GGA-PBEsol gives Ti₃CoSi₈ (Pm3̄m, no. 221) an electronic density of states near the Fermi level (within about 0.4 eV) of 0.641 states/eV per atom, a VRH shear modulus G of 30.41 GPa, an aggregate Young's modulus Y (VRH) of 83.37 GPa, a c11 of 130.0 GPa, a c12 of 96.08 GPa and a c44 of 44.95 GPa. GGA-PBE predicts that SrFeO₂ (P4/mmm, no. 123) (non-spin-polarized) has an electronic density of states near the Fermi level (within about 0.4 eV) of 1.074 states/eV per atom and an energy relative to the ferromagnetically initialized state of 758.6 meV per Fe atom. r2SCAN+D3(BJ) predicts that Pt₂S₂SeTe (C2/m, no. 12) (+1% [010] uniaxial strain) has an electronic density of states near the Fermi level (within about 0.4 eV) of 0.197 states/eV per atom, a strain-induced change in total energy of 0.858 meV/atom and a uniaxial stress σ (positive in tension) of 1.053 GPa. GGA-PBE gives Ru₃AuAlB₇ (Pm, no. 6) an electronic density of states near the Fermi level (within about 0.4 eV) of 0.273 states/eV per atom. r²SCAN predicts that Ti2Te3 (P-31c) (-0.8% uniaxial strain along [0001]) has an electronic density of states near the Fermi level (within about 0.4 eV) of 0.730 states/eV per atom, a strain-induced change in total energy of 0.437 meV/atom and a uniaxial stress σ (positive in tension) of -0.588 GPa. DFT-LDA gives L12 Fe₃Ga (AFM stacking of FM (111) layers) an electronic density of states near the Fermi level (within about 0.4 eV) of 1.250 states/eV per atom and a largest local magnetic moment (spin contribution) of 1.706 μB. In experiments on Fe3Ga (Fm-3m), the ordered moment is 2.18 μB (for Fe, 298 K, site D). r²SCAN predicts that Fe₃N₄ (Fd3̄m, no. 227) has an electronic density of states near the Fermi level (within about 0.4 eV) of 0.520 states/eV per atom, a DOS spin polarization near E_F of -10.88 % and a largest local magnetic moment (spin contribution) of 2.322 μB. optB88-vdW predicts that Ti₂WMoTe₈ (P6̄m2, no. 187) (+0.8% [11̄00] uniaxial strain) has an electronic density of states near the Fermi level (within about 0.4 eV) of 0.402 states/eV per atom. GFN1-xTB (tight binding) predicts that TaNbW2Se8 (P-6m2) (-0.5% uniaxial strain along [11-20]) has an electronic density of states near the Fermi level (within about 0.4 eV) of 0.525 states/eV per atom, a strain-induced change in total energy of 0.169 meV/atom and a uniaxial stress σ (positive in tension) of -0.620 GPa. PW91 predicts that VSi₅C₆ (P4̄m2, no. 115) (at p = 5 GPa) has an electronic density of states near the Fermi level (within about 0.4 eV) of 0.194 states/eV per atom. BLYP gives Mo7CrN8 (P3m1) (+1.2% biaxial strain in the (0001) plane) (remark: doubtful: the average over energy may be far from the value at the Fermi level itself, and can even change the other way) an electronic density of states near the Fermi level (within about 0.4 eV) of 0.456 states/eV per atom. GGA-PBEsol gives Ru₅Co₃Al₈ (Pmmm, no. 47) (shear strain of +3.38% between the [010] and [001] directions) an electronic density of states near the Fermi level (within about 0.4 eV) of 0.613 states/eV per atom, a strain-induced change in total energy of 5.925 meV/atom and a shearing stress of 4.527 GPa. GGA-PBEsol predicts that CaMn₄O₈ (R3̄m, no. 166) (biaxial ε_∥ = +1%, (0001) plane) has an electronic density of states near the Fermi level (within about 0.4 eV) of 0.410 states/eV per atom, a DOS spin polarization near E_F of -97.20 %, a largest local magnetic moment (spin contribution) of 2.131 μB, a strain-induced change in total energy of 2.293 meV/atom and an average in-plane stress (tensile positive) of 3.101 GPa. WC predicts that VNb₅N₆ (P6̄m2, no. 187) (biaxial ε_∥ = +1%, (112̄0) plane) has an electronic density of states near the Fermi level (within about 0.4 eV) of 0.276 states/eV per atom. revPBE+D3(BJ) predicts that Sn₂S₂SeTe (P3m1, no. 156) (-0.5% [0001] uniaxial strain) has an electronic density of states near the Fermi level (within about 0.4 eV) of 0.258 states/eV per atom. LAK predicts that MoSTe (P3m1, no. 156) (biaxial ε_∥ = +1.5%, (0001) plane) has an electronic density of states near the Fermi level (within about 0.4 eV) of 0.113 states/eV per atom. GGA-PBE predicts that Nb₇Co₆ mu phase (biaxial ε_∥ = +1%, (0001) plane) has an electronic density of states near the Fermi level (within about 0.4 eV) of 1.060 states/eV per atom. DFT-LDA predicts that Co₃NiSi₈ (Pmmm, no. 47) (+1% [001] uniaxial strain) has an electronic density of states near the Fermi level (within about 0.4 eV) of 0.284 states/eV per atom. SCAN predicts that TiRuIr₂Si₈ (P2/m, no. 10) (at p = 4 GPa) has an electronic density of states near the Fermi level (within about 0.4 eV) of 0.335 states/eV per atom. SCAN predicts that Ti8Si5Ge3 (Pm) (+2% biaxial strain in the (001) plane, other dimensions held) has an electronic density of states near the Fermi level (within about 0.4 eV) of 0.540 states/eV per atom. r²SCAN predicts that CuAl₅ (P3̄m1, no. 164) (-4.5% [0001] uniaxial strain) (remark: doubtful) has an electronic density of states near the Fermi level (within about 0.4 eV) of 0.317 states/eV per atom and a strain-induced change in total energy of 8.227 meV/atom. GGA-PBE gives CoNi3Si8 (Cmmm) (+1.6% uniaxial strain along [010]) an electronic density of states near the Fermi level (within about 0.4 eV) of 0.202 states/eV per atom. TPSS predicts that Pt₄S₃Se₅ (P3m1, no. 156) (biaxial ε_∥ = +2.4%, (0001) plane) has an electronic density of states near the Fermi level (within about 0.4 eV) of 0.233 states/eV per atom. r²SCAN gives CoNi4Si10 (I4/m) (-1% biaxial strain in the (001) plane) an electronic density of states near the Fermi level (within about 0.4 eV) of 0.190 states/eV per atom and an average in-plane stress (tensile positive) of -2.343 GPa.